{"formula": "Au2 Cu1 Fr1 Se2", "sg": "C2/m, no. 12", "xc": "TASK", "reciprocal of the direction-averaged inverse hole effective mass [m_0]": 0.577}
{"formula": "Cs1 F6 Hf1 Tl1", "sg": "P312, no. 149", "xc": "vdW-DF3-opt2", "reciprocal of the direction-averaged inverse hole effective mass [m_0]": 4.697}
{"formula": "Al2 C1 O1", "sg": "P-4m2, no. 115", "xc": "LDA", "reciprocal of the direction-averaged inverse hole effective mass [m_0]": 0.701}
{"formula": "Ba2 Bi1 O2 Sb1 Te3", "sg": "Cm, no. 8", "xc": "r²SCAN", "reciprocal of the direction-averaged inverse hole effective mass [m_0]": 0.296, "largest normal-mode wavenumber at the simulation cell's Brillouin-zone center [1/cm]": 578.5, "alloy formation enthalpy from the C2/m parent compounds Ba2Bi2O2Te3 and Ba2Sb2O2Te3 [meV per atom]": -0.094}
{"formula": "ordered BeZnTe0.5S1.5", "sg": "Pm, no. 6", "xc": "r2SCAN+SOC", "remark": "doubtful", "reciprocal of the direction-averaged inverse hole effective mass [m_0]": 0.389}
{"formula": "ordered Sn0.75Ge0.25S1.5Se0.5", "sg": "P3m1, no. 156", "xc": "mBEEF", "reciprocal of the direction-averaged inverse hole effective mass [m_0]": 0.555}
{"formula": "Li1 Sb1 Sr1", "sg": "P63/mmc, no. 194", "xc": "mBJ", "reciprocal of the direction-averaged inverse hole effective mass [m_0]": 0.263, "median of the optical transition energies [eV]": 3.566}
{"formula": "Ca2 H8 Pd1 Pt1", "sg": "C2/m, no. 12", "xc": "AM05", "reciprocal of the direction-averaged inverse hole effective mass [m_0]": 0.578, "alloy formation enthalpy from the Immm parent compounds CaPtH4 and CaPdH4 [meV per atom]": 0.202}